DFT results

atomistic model 2 of the all-amorphous SiO2-on-InGaZnO4 stack, added Cu atom (bonded to 2 O at 1.82 to 1.87 Å and 1 H at 2.04 Å; 4.7 Å into the amorphous InGaZnO4 from the interface) at Cu on Ga's site with added H (charge -1; 3.7 Å into the amorphous InGaZnO4 from the interface) in a stack
functional: HSE06 ΔSCF
remark: atoms' shifts narrowly missed their lab check; one small model of the interface; includes a wider rearrangement of the stack; a lower structure may be missing
Cu 2p binding energy relative to gas-phase CuCl (solid referenced to the valence band maximum of amorphous InGaZnO4, gas to the vacuum level): -10.17 eV